DFT results

## TlCdCrCl6 in P312, neutral Cd-on-Cl antisite, 27-atom cell
DFT-r2SCAN results
total spin magnetic moment of the cell: 10 Bohr magnetons
largest local spin magnetic moment μ_spin: 3.507 Bohr magnetons